Simulation summary

Compound, System, Functional, Remark, Result
short-circuited TiN(111)/Hf₀.₅Zr₀.₅O₂(001)/TiN(111) capacitor with a polar Pca2_1 film and Ti-terminated electrodes, "d = 10 cation planes, ordered cation sublattice, B1-phase TiN strained to be commensurate with the film, one domain, abrupt junctions, P referred to the cubic fluorite parent phase", r2SCAN+rVV10, not checked against measurements; the film became distorted at an interface, "out-of-plane zero-field polarization of the structure at the film center, relative to cubic fluorite 51.1 μC/cm2; electric displacement D at the film center 50.4 μC/cm2; out-of-plane strain at the film center relative to bulk with the same in-plane lattice parameters 0.1 %; average out-of-plane polar cation–anion displacement in the bulk 0.29 Å"
the gas-phase dissociation SnH3(NiPr2)⁻ → SnH2(NiPr2) + H⁻, -, ωB97M-V//ωB97X-D3(BJ), not checked against measurements; the ion is at best metastable, D(0 K) 1.96 eV